Compound, Symmetry, System, Functional, Remark, Specific surface energy [J/m2]
(101) Ga3Rb surface, "I-4m2, no. 119", differently terminated, r²SCAN, may be polar, 0.48
(20-21) BPt2Sc surface, "P6_222, no. 180", -, r²SCAN, -, 1.92
(100) zircon LuO4V surface, -, -, r²SCAN, -, 0.68
(11-23) Co8MgSc3 surface, "R3m, no. 160", -, r²SCAN, -, 2.14